First-principles data

Calculations on TaF$_{5}$ (P4/n, no. 85) with r2SCAN+D3(BJ) yield a density of 5.782 g/cm³, a mean distance to the nearest neighbour of 1.881 Å, a lattice constant a of 6.199 Å, a lattice constant c of 4.124 Å and a mean distance from the Ta site to its 5 nearest neighbours of 1.882 Å. As measured, TaF5 (monoclinic, C2/m) has a density of 5.1 g/cm³.
Calculations on NaCaSb (F$\bar{4}$3m, no. 216) with PET-MAD-S 1.6 (machine-learned potential) yield a volume of 33 Å³ per atom.
Calculations on RbMnSb (P4/nmm) with rev-vdW-DF2+SOC yield a net magnetic moment of 0.0 μB per atom.
Calculations on MnRh$_{7}$ (Fm$\bar{3}$m, no. 225) with SevenNet-l3i5 (machine-learned potential) yield a formation energy of 0.0 eV per atom.
Calculations on RuCu$_{5}$Al$_{4}$ (P3m1, no. 156) with GGA-PBEsol yield a density of states within about 0.2 eV of the Fermi level of 0.530 states/eV per atom, a spin polarisation near the Fermi level of 0.06 % and a largest spin moment on one atom of 0.455 μB.
Calculations on ZrSeTe (P3m1) with HSE06+D3(BJ) (remark: doubtful) yield a calculated band gap of 0.2 eV.
Calculations on HfZrTi2O8 (Cm) (-0.8% biaxial strain in the (001) plane) with GLLB-SC yield a mean electron effective mass of 1.22 electron masses.
Calculations on NiCuAl (Imma, no. 74) (at 4.5 GPa) with MACE-MPA-0 (machine-learned potential) yield a volume of 12 Å³ per atom.
With GGA-PBEsol, we obtain for Bi$_{5}$SeS$_{4}$ (Immm, no. 71) a lowest optical phonon at the zone centre (negative if imaginary) of -150.7 cm⁻¹.
With HSE06@PBE, we obtain for MgZn2S3 (C222) a calculated band gap of 3.7 eV.
Calculations on Al8NAs4Sb3 (R3m) with r²SCAN yield a volume of 24 Å³ per atom.
Calculations on HfTi$_{2}$N$_{2}$ (Immm, no. 71) with vdW-DF3-opt1 yield a formation energy of -1.8 eV per atom.